At the r2SCAN meta-GGA level, a Ga atom (bonded to 4 O; to 5 O without the defect; 2.32 Å from the defect) at an O vacancy (charge +2; the missing O was bonded to 2 Ga and 1 Zn; nearest metals Ga at 2.0 Å, Ga at 2.3 Å, Ga at 2.6 Å, Zn at 2.7 Å and In at 3.4 Å) in amorphous In-Ga-Zn oxide (In:Ga:Zn = 1:4:1) (remark: such values missed their lab check; a learned potential made the glass; includes a lasting rearrangement of the glass) shows a gallium-71 quadrupolar coupling C_Q of 17.7 MHz and an electric field gradient asymmetry parameter of 0.73.